Simulation summary

At the r2SCAN level, orthorhombic CuRh2Ta (Pmmm, no. 47) shows a density ρ of 13.09 g/cm3, an average nearest-neighbor distance of 2.648 Å, a lattice parameter along the a axis of 3.154 Å, a b-axis length of 3.206 Å, a unit cell dimension c of 5.650 Å and a mean distance d_avg of the 12 nearest atoms from the Rh site of 2.767 Å.

At the optB88-vdW level, monoclinic Fe3Co2 (C2/m, no. 12) (-2.4% equibiaxial strain in (001)) shows a N(E) within ~0.2 eV of EF of 0.864 states/eV per atom, a spin polarization P close to the Fermi level of -54.87 % and a maximum local spin moment of 2.517 μB.

According to r2SCAN, Rb2H2Te (C2/c) has a CBM effective mass of 0.97 mₑ.

According to PET-MAD-S 1.6 (machine-learned potential), RuCuZn2 (Fm-3m) (remark: without LO-TO splitting) has a top zone-centre optical mode of 218 cm^-1.

At the PBEsol level, LaCu2Al (R-3m) shows a C13 of 56.36 GPa, a C33 of 91.16 GPa, a C44 of 20.45 GPa, a ν_VRH of 0.329, a longitudinal wave velocity of the polycrystalline aggregate of 4.342 km/s and a polycrystalline shear wave velocity of 2.192 km/s.

At the SOGGA level, rhombohedral Al4CoRu2 (R-3m, no. 166) (uniaxially strained by -1% along [11-20]) shows a N(E) within ~0.2 eV of EF of 0.508 states/eV per atom, an elastic strain energy of 0.930 meV/atom and a uniaxial tensile stress (negative in compression) of -1.997 GPa.

According to PBEsol, c-boron nitride ([110], [001] shear strain component = +1.5%) has a lowest optical-branch frequency at the BZ center (negative for an imaginary mode) of 1026 cm^-1.

At the LDA level, orthorhombic AgAuY2 (Amm2, no. 38) shows a N(E) within ~0.2 eV of EF of 0.798 states/eV per atom and an average Fermi velocity of 3.461 10⁵ m/s.

At the SCAN+rVV10 level, rhombohedral BiSbSeTe2 (R-3m, no. 166) shows an E_f of -0.19 eV atom⁻¹.

At the PET-OMat-S (machine-learned potential) level, EuOH (R-3m) (-1.5% biaxial strain in the (0001) plane) shows a cell volume per atom of 13.8 A^3/atom.

According to r2SCAN, cubic NiCuNbMg (F-43m, no. 216) has a N(E) within ~0.2 eV of EF of 0.453 states/eV per atom, an average Fermi velocity of 2.887 10⁵ m/s, a polarization-averaged intraband plasma energy of 2.570 eV and a product of resistivity and electron mean free path, averaged over directions of 24.19 10⁻¹⁶ Ω m².

At the LDA (VWN) level, BeTe (Fm-3m) (remark: doubtful: it includes the strain energy of another functional's geometry) shows a ΔE relative to the ZB phase of 468.0 meV/atom.

At the r2SCAN level, Mn2CoAl (F-43m) (+1% uniaxial strain along [001]) shows a cell volume per atom of 12.9 A^3/atom.

At the r2SCAN level, trigonal NbHfLaO6 (P-31c, no. 163) (-1% equibiaxial strain in (0001)) shows a lattice parameter along the a axis of 5.339 Å, a unit cell dimension c of 10.36 Å, a density ρ of 6.575 g/cm3, an average nearest-neighbor distance of 2.049 Å, a shortest Hf–neighbor distance in the first coordination shell of 2.069 Å and a longest Hf–neighbour distance in the first coordination sphere of 2.069 Å.

According to r2SCAN, Sc3GeTe2 (P-3m1) (on the lattice of Y3GeTe2) has an average nearest-neighbor distance of 2.942 Å and a mean distance d_avg of the 6 nearest atoms from the Sc site of 3.060 Å.

According to DSH, CdZn3SSe3 (P3m1) has a calculated direct gap Eg,dir of 2.383 eV.